DFT results

DFT (PBEsol) run on Cs2Sr2AsBi in No. 99, Te_Bi center, 1 out of 4 finished: energy of substitution = -0.72 eV
PET-OMat-S (machine-learned potential) run on CoPdZrSi2 in F222 finished: average volume per atom = 14.8 Å3/atom
HSE06 hybrid DFT run on Sr2Ca2Mg in I4/mmm, (110) surface, 8.8 Å film (remark: doubtful) finished: N(E) within ~0.2 eV of EF = 0.958 states/eV per atom
MACE-MPA-0 (machine-learned potential) run on CrHf2N3 in No. 164, Co_Cr center, 1 out of 8 finished: energy of substitution = 1.00 eV